Simulation summary

- L21 CrCo₂Al: DFT-r2SCAN density of electronic states g(E) within roughly 0.2 eV on either side of the Fermi level 0.621 states/eV per atom, Fermi-surface average of vF 2.088 10⁵ m/s, spin polarisation near the Fermi level 92.06 %, maximum spin magnetic moment on a single atom 1.577 μ_B
- Au3In (Pmmn), +1.5% biaxial strain in the (001) plane: WC density of electronic states g(E) within roughly 0.2 eV on either side of the Fermi level 0.332 states/eV per atom
- Ti3In (I4/mmm): HISS density of electronic states g(E) within roughly 0.2 eV on either side of the Fermi level 0.526 states/eV per atom, Fermi-surface average of vF 4.129 10⁵ m/s
- Ge2 Mg1 Si1 Y1 (P3m1), cell parameters taken from MgYGaGe₂: MS-B86bl density of electronic states g(E) within roughly 0.2 eV on either side of the Fermi level 0.443 states/eV per atom